r2SCAN gives the point defect Al_{Ti} in MgTiTa₂O₈ (C2) (1 in every 4 substituted) a lattice constant a of 6.617 Å, a lattice constant b of 10.49 Å, a lattice constant c of 4.832 Å, a mean distance from the doped site to its 4 nearest neighbours of 1.821 Å and a change in volume per atom of -0.560 %.